Task: estimate the GGA-PBEsol result for AlBN2 in P3m1 (-2.25% uniaxial strain along [1-100], other dimensions held).
Answer: electron effective mass m* 0.49 m_e

Q: What does GGA-PBE give for ordered Cs₀.₇₅K₀.₂₅Br in Pm3̄m, No. 221?
A: The electron effective mass m* is 0.41 m_e.